compound  symmetry  theory  remark  formation energy per atom [eV/atom]
Au₈Ni₃  C2/m, #12  MS-PBEl  doubtful: it includes the strain energy of another functional's geometry  0.07